Simulation summary

gallium zinc oxide (amorphous, 5 Ga per 1 Zn), Ga atom (bonded to 4 O; 3.74 Å from the defect) at interstitial H (charge +1; as a hydroxyl; nearest metals Ga at 2.4 Å, Ga at 2.5 Å, Ga at 2.9 Å, Ga at 3.1 Å and Zn at 3.3 Å); DFT (r2SCAN) (remark: not checked against measurements; a learned potential made the glass; without the cell's charged background, about 0.2 eV higher per unit of positive charge; with the core hole its sign may differ); Ga 1s binding energy shift without final-state effects, relative to the Ga average in the defect-free film 0.04 eV; Ga 1s binding energy shift in the initial-state approximation, relative to the same atom without the defect -0.01 eV
gallium zinc oxide (amorphous, 2 Ga per 1 Zn), Ga atom (with a share of the trapped electrons; neighbours O at 1.83, 1.89 and 1.90 Å; nearest metal Ga at 2.47 Å; 1.27 Å from the defect) at an O vacancy with one H 3.5 Å away (charge -1; as H on metal; the missing O was bonded to 2 Ga and 1 Zn; the metals nearest to the vacant site are Ga at 1.3 Å, Ga at 1.8 Å, Zn at 2.1 Å, Ga at 3.2 Å and Ga at 3.5 Å); DFT (r2SCAN) (remark: not checked against measurements; a learned potential made the glass; metals trap two of the electrons; without the cell's charged background, about 0.2 eV higher per unit of positive charge; with the core hole its sign may differ); Ga 1s binding energy shift without final-state effects, relative to the Ga average in the defect-free film -0.51 eV; Ga 1s binding energy shift in the initial-state approximation, relative to the same atom without the defect -0.20 eV
indium gallium oxide (amorphous, 1 In per 5 Ga), Ga atom (bonded to 4 O; 2.37 Å from the defect) at interstitial H (charge -1; as a hydroxyl; nearest metals Ga at 2.4 Å, In at 2.6 Å, Ga at 2.7 Å, Ga at 2.9 Å and Ga at 2.9 Å); DFT (r2SCAN) (remark: not checked against measurements; a learned potential made the glass; metals trap two of the electrons, and in HSE06 such forms are almost never as stable as charge +1; without the cell's charged background, about 0.2 eV higher per unit of positive charge; with the core hole its sign may differ); Ga 1s binding energy shift without final-state effects, relative to the Ga average in the defect-free film 0.31 eV; Ga 1s binding energy shift in the initial-state approximation, relative to the same atom without the defect 0.10 eV